| Formula | Symmetry | System | Theory | Remark | Result |
|---|---|---|---|---|---|
| RbKCuAs | P2$_{1}$/m | Cs atom occupying a Rb lattice site, substitution level 1/8 | PET-OMAD-S (machine-learned potential) | - | ΔE$_{sub}$ -0.01 eV |
| (11-20)-oriented Co$_{2}$N surface | P-31m | t$_{film}$ = 9.3 Å | N12 | doubtful: it includes the strain energy of another functional's geometry | specific surface energy 2.05 J m-2 |
| InS | Pnnm | Hf atom occupying an In lattice site, substitution level 1/16 | r²SCAN | - | lattice constant a 4.047 angstrom; unit-cell parameter b 11.38 angstrom; lattice parameter c 4.003 angstrom; avg. dopant–NN distance (4 neighbors) 2.524 angstrom; lattice volume change on a per-atom basis -7.133 % |
| Cs2NaBiCl6 | Fm-3m | Se substituting for Cl, 1 in 18 | r²SCAN | doubtful: the cell's symmetry or starting geometry may have kept it from a lower structure | theoretical HOMO-LUMO energy gap ΔE$_{HL}$ 0.000 eV |
| BiSb$_{3}$S$_{2}$Se$_{2}$Te$_{2}$ | Cm | - | rev-vdW-DF2 | - | formation energy from the elements -0.29 eV/atom |
| Cs$_{2}$PdSb$_{2}$ | C2/c | Ir atom occupying a Pd lattice site, substitution level 1/6 | GGA-PBEsol | - | ΔE$_{sub}$ 1.74 eV |
| CrB-type ZrSi | - | - | vdW-DF2 | - | N(E) within ~0.4 eV of E$_{F}$ 0.380 states/eV per atom |
| CoCu$_{8}$ | I4/mmm | - | r2SCAN+rVV10 | doubtful: it includes the strain energy of another functional's geometry | formation energy from the elements 0.06 eV/atom |
| In3Al2N3As2 | Cm | neutral N vacancy (site 2 of 3), 30-atom cell | r2SCAN+SOC | - | N(E) within ~0.4 eV of E$_{F}$ 0.184 states/eV per atom |
| (001)-oriented TiNbSb surface | P4/nmm | t$_{film}$ = 17.6 Å | GGA-PBEsol | - | specific surface energy 2.94 J m-2 |
| In$_{7}$As$_{2}$Sb$_{5}$ | P1 | neutral interstitial Sb, 42-atom simulation cell | HSE | - | largest local magnetic moment (spin contribution) 0.136 Bohr magnetons |
| ordered Ta$_{0.5}$Nb$_{0.5}$MoS$_{3.5}$Se$_{0.5}$ | Cm | - | PET-OMAD-S (machine-learned potential) | doubtful: it includes the strain energy of another functional's geometry | energy relative to the composition-weighted average of Ta$_{2}$Mo$_{2}$S$_{7}$Se and Nb$_{2}$Mo$_{2}$S$_{7}$Se in their Cm forms 1.038 meV per atom |